Within rev-vdW-DF2, cyclo[C(C(C)(CH2))CCHC(CH2)CHCH] adsorbed on Ru(10-15) is found to have a minimum adsorbate–surface C–Ru distance of 1.98 angstrom and a length of the longest C-C bond within the adsorbed species of 1.50 angstrom.